Calculated properties

kesterite Cu2ZnGeS4 (I-4), Pt substituting for Ge, 1 in 4 by HSE => calculated widest gap near the Fermi level 0.847 eV, calculated gap between filled and empty levels 0.000 eV; vs expt.: undoped Cu2ZnGeS4 (kesterite, I-4): band gap = 1.85 eV (direct)
rhombohedral ordered Cd0.4Zn0.6O (#166), magnesium replacing zinc (site 1 of 2), 1 in 12 by revPBE0 => calculated widest gap near the Fermi level 2.459 eV, calculated gap between filled and empty levels 2.459 eV; vs expt.: Cd0.4Zn0.6O (alloy, wurtzite, P63mc): optical gap = 2.95 eV (direct, electrodeposited polycrystalline film, optical transmission)
LiNbO3-type MgTiO3 (R3c), Pd substituting for Ti, 1 in 8 by HSE => calculated widest gap near the Fermi level 3.461 eV, calculated gap between filled and empty levels 3.461 eV; vs expt.: undoped MgTiO3 (geikielite, R-3): band gap = 3.7 eV
rhombohedral CaTlTeI (#160), neutral iodine interstitial, 28-atom cell by rVV10 => calculated widest gap near the Fermi level 1.799 eV, calculated gap between filled and empty levels 0.000 eV
InGa5Al2As8 (R3m), neutral In-on-Ga antisite (site 3 of 5), 48-atom cell by r²SCAN => calculated widest gap near the Fermi level 0.662 eV, calculated gap between filled and empty levels 0.662 eV
Cd2Zn3Se5 (Cm), Fe substituting for Zn (site 1 of 2), 1 in 9 by r²SCAN => calculated widest gap near the Fermi level 0.657 eV, calculated gap between filled and empty levels 0.657 eV
Zr3Pt4Sb4 (I-42m), neutral Sb vacancy (8-fold site), 33-atom cell by GGA-PBEsol (remark: doubtful) => calculated widest gap near the Fermi level 0.318 eV
tetragonal Hg7STe6 (#119) by HISS => calculated widest gap near the Fermi level 0.231 eV, calculated gap between filled and empty levels 0.231 eV